Within DFT-PBEsol, the (100) surface of HfZrCu (I4mm) (9.5 Å film) is found to have an E<sub>vac</sub> − E<sub>F</sub> of 3.7 eV.

Within rev-vdW-DF2, a nanosheet of Sn<sub>2</sub>TiSe<sub>6</sub> (R-3, no. 148) (2-layer) is found to have an E<sub>vac</sub> − E<sub>F</sub> of 6.1 eV.